{"formula": "Mg2CuO3", "sg": "#12", "xc": "HSE06 (on a learned potential's structures, which DFT didn't relax again where its forces were small, with any size correction from that potential's own relaxations, and in HSE06's lattice)", "V_O hopping barrier E_mig for the easiest percolating pathway at the HSE06 level [eV]": 1.72}
{"formula": "SnMn2O6", "sg": "#162", "case": "ion: O, by: vacancy, directions: 1", "xc": "a search for hops corrected in HSE06 (with a learned potential, which alone relaxed some or all structures)", "remark": "here with no correction for the supercell's size", "V_O hopping barrier E_mig for the easiest percolating pathway at the HSE06 level [eV]": 1.95}
{"formula": "RhIn3O6", "sg": "#206", "case": "ion: O, by: vacancy, directions: 1", "xc": "a search for hops corrected in HSE06 (with a learned potential, which alone relaxed some or all structures)", "remark": "here with no correction for the supercell's size", "V_O hopping barrier E_mig for the easiest percolating pathway at the HSE06 level [eV]": 1.08}
{"formula": "orthorhombic TiCdO3", "sg": "#62", "case": "ion: O, by: vacancy, directions: 1", "xc": "a search for hops corrected in HSE06 (with a learned potential, which alone relaxed some or all structures)", "remark": "here with no correction for the supercell's size", "V_O hopping barrier E_mig for the easiest percolating pathway at the HSE06 level [eV]": 0.32}
{"formula": "orthorhombic LaInO3", "sg": "Pnma", "case": "ion: O, by: vacancy, directions: 1", "xc": "a search for hops corrected in HSE06 (with a learned potential, which alone relaxed some or all structures)", "remark": "here with no correction for the supercell's size", "V_O hopping barrier E_mig for the easiest percolating pathway at the HSE06 level [eV]": 0.46}
{"formula": "vaterite-type YBO3", "sg": "#15", "case": "ion: O, by: vacancy, directions: 1", "xc": "a search for hops corrected in HSE06 (with a learned potential, which alone relaxed some or all structures)", "V_O hopping barrier E_mig for the easiest percolating pathway at the HSE06 level [eV]": 2.02}
{"formula": "LiNbO3-type SnZnO3", "sg": "#161", "xc": "HSE06 (on a learned potential's structures, which DFT didn't relax again where its forces were small, with any size correction from that potential's own relaxations, and in HSE06's lattice)", "V_O hopping barrier E_mig for the easiest percolating pathway at the HSE06 level [eV]": 0.90}